{"compound": "slab model of the orthorhombic Pca21 HfO₂ (111) surface (free-standing, 5 cation layers)", "system": "polar axis c, with 3 H2O taken up on each face per 45 Å² cell", "method": "LDA on r2SCAN+rVV10 geometries", "remark": "not checked against measurements", "parent bulk phase energy with the monoclinic (P21/c) bulk set to zero [meV per cation]": 48.6}
{"compound": "slab model of the orthorhombic Pca21 ZrO₂ (011) surface (free-standing, 12 cation layers)", "system": "polar axis c, bare, faces named by its polarization as cut", "method": "one-shot HSE06 on r2SCAN+rVV10 orbitals and geometries", "remark": "not checked against measurements", "parent bulk phase energy with the monoclinic (P21/c) bulk set to zero [meV per cation]": 62.4}